Calculated properties

Compound, Symmetry, System, Method, Result
Cu, Fm-3m, "Zr-S pair (Zr on Cu's site and S on Cu's site), 108-site supercell, 2.56 Å apart, on lattice sites 2.53 Å apart, sharing no host neighbours", r2SCAN, excess relaxation volume of the pair over the two separated defects combined 0.5 Å³; max. displacement of a matrix atom 0.24 Å; QTAIM atomic charge q(Zr) 1.56 e; minimum Zr-Cu distance 2.63 Å; Zr off-site displacement 0.24 Å; QTAIM atomic charge q(S) -0.85 e
ruthenium, "P6_3/mmc, hexagonal", "pair of Si atoms, each substituting for Ru,, 2.92 Å pair in a 96-site cell, parent sites 2.71 Å apart, 4 host atoms common to both first shells", r2SCAN, excess relaxation volume of the pair over the two separated defects combined 0.3 Å³; max. displacement of a matrix atom 0.04 Å; QTAIM atomic charge q(Si) 0.34 e; minimum Si-Ru distance 2.59 Å; Si off-site displacement 0.10 Å
molybdenum, "Im-3m, cubic", "C_i-H_i defect pair, 108-site cell, d(C–H) = 3.06 Å, 1 host neighbor in common, CN(C–Mo) = 6, CN(H–Mo) = 4", r2SCAN, excess relaxation volume of the pair over the two separated defects combined 0.0 Å³; max. displacement of a matrix atom 0.37 Å; QTAIM atomic charge q(C) -1.49 e; minimum C-Mo distance 1.95 Å; QTAIM atomic charge q(H) -0.52 e; minimum H-Mo distance 1.82 Å